Simulation summary

Crystal	Space group	Theory	Volume-normalized absorption cross section of a small nanosphere in water (400–700 nm) [μm²/μm³]	Volume-normalized absorption cross section of a small nanosphere in water (700–1350 nm) [μm²/μm³]
MgCoIn	#47	r²SCAN	18	2.9
Ca2In6Ga	#65	r²SCAN	12	2.8
Ba4Zn3Ga	#25	r²SCAN	25	5.9
Mn3FeCo4	P4/mmm	r²SCAN	10	6.2